{"formula": "SrCu₆Ge₂", "sg": "P4/mmm", "xc": "r²SCAN", "bulk modulus K [GPa]": 93}
{"formula": "Ca4Rh7Sb6", "sg": "Im-3m", "case": "121Sb Mössbauer spectrum", "xc": "r²SCAN", "δ(Sb) relative to InSb [mm/s]": 1.42, "Sb quadrupole coupling constant [mm/s]": -2.99, "Vzz(Sb) [×10²¹ V/m²]": 6.82, "electric field gradient asymmetry η at the antimony nucleus": 0.00}
{"formula": "SrLaCuTe₃", "sg": "P2₁/m", "xc": "r²SCAN+rVV10", "Vzz(Sr) [×10²¹ V/m²]": -1.78, "electric field gradient asymmetry η at the strontium nucleus": 0.78, "Sr quadrupolar coupling constant CQ (absolute value) [MHz]": 13.2, "highest zero-field quadrupole resonance frequency of the Sr nuclei [MHz]": 2.08, "Vzz(La) [×10²¹ V/m²]": -1.96, "electric field gradient asymmetry η at the lanthanum nucleus": 0.26}
{"formula": "Ba₆Rh₅O₁₆", "sg": "Cmce", "xc": "r²SCAN", "cell volume per atom [Å³/atom]": 14.7}
{"formula": "BaSrSi", "sg": "Pnma", "xc": "r²SCAN", "enthalpy of formation [eV per atom]": -0.47}
{"formula": "LaP6N12H4", "sg": "Aem2", "xc": "r²SCAN", "mean Bader basin volume V_Bader of La [Å3]": 25.2, "mean Bader basin volume V_Bader of P [Å3]": 3.4, "mean Bader basin volume V_Bader of N [Å3]": 15.8, "mean Bader basin volume V_Bader of H [Å3]": 3.0}
{"formula": "TlAg4F7", "sg": "P-1", "xc": "r²SCAN", "Vzz(Tl) [×10²¹ V/m²]": 11.9, "electric field gradient asymmetry η at the thallium nucleus": 0.36}
{"formula": "Au2AlBi", "sg": "R-3m", "xc": "r²SCAN", "remark": "metallic, and in good metals electrons carry most of the heat", "Pugh ratio (K/G)": 3.36, "vl [km s⁻¹]": 3.27, "shear sound velocity [km s⁻¹]": 1.51, "average elastic wave velocity vm [km s⁻¹]": 1.70, "θ_Debye [K]": 182, "minimal lattice thermal conductivity (k_min) [W/m-K]": 0.45}
{"formula": "NdAu₂In", "sg": "Fm3̄m", "xc": "r²SCAN", "CIE L*": 86, "colour parameter a*": -1, "CIELAB b*": 23, "C*": 23}
{"formula": "potassium closo-hexaborate", "sg": "Fm3̄m", "xc": "HSE", "computed band gap [eV]": 6.02}
{"formula": "ZrRhIrSn", "sg": "F4̄3m", "xc": "r²SCAN", "real part of the dielectric function at 633 nm": 14, "imaginary part of the dielectric function at 633 nm": 14}
{"formula": "La₄Au₃Sn", "sg": "Pmm2", "xc": "r²SCAN", "Sn 5s PDOS per atom integrated over occupied states": 1.4, "occupied Sn 5s band centre relative to EF [eV]": -7.21, "Sn 5p PDOS per atom integrated over occupied states": 3.0, "occupied Sn 5p band centre relative to EF [eV]": -1.77}